Computed values

CaAl<sub>0.4</sub>Ga<sub>3.6</sub>O<sub>7</sub> (space group C2/c), random solid solution by r²SCAN -> mean atomic volume 13.4 Å³ per atom
Nb<sub>0.5</sub>Y<sub>0.5</sub>B<sub>2</sub> (space group P6/mmm), random solid solution by r²SCAN -> mean atomic volume 10.4 Å³ per atom
ordered In<sub>0.25</sub>Al<sub>0.75</sub>N (space group Cm) by r²SCAN -> mean atomic volume 11.6 Å³ per atom
manganese orthogermanate (space group Pbam) by r2SCAN+U -> mean atomic volume 10.3 Å³ per atom
Ca<sub>0.754</sub>Sr<sub>0.246</sub>O (space group Fm-3m), random solid solution by r²SCAN -> mean atomic volume 14.6 Å³ per atom
Nb<sub>0.5</sub>Cr<sub>0.5</sub>B<sub>2</sub> (space group P6/mmm), random solid solution by r²SCAN -> mean atomic volume 8.7 Å³ per atom
V<sub>0.5</sub>Mo<sub>0.5</sub>P<sub>4</sub> (space group C2/c), random solid solution by r²SCAN -> mean atomic volume 16.3 Å³ per atom
Ca<sub>0.625</sub>Y<sub>0.375</sub>VO<sub>3</sub> (space group Pnma), random solid solution by r2SCAN+U -> mean atomic volume 10.9 Å³ per atom
Ni0.5Fe0.5Ta2O6 (space group P42/mnm), random alloy by r2SCAN+U -> mean atomic volume 11.5 Å³ per atom
IrPTe (space group Pbca) by r²SCAN -> mean atomic volume 18.9 Å³ per atom
Hf<sub>4</sub>FeIr<sub>3</sub> (space group I4/mmm) by r²SCAN -> mean atomic volume 17.1 Å³ per atom
GaAlO3 (space group R-3c), random alloy by r²SCAN -> mean atomic volume 9.1 Å³ per atom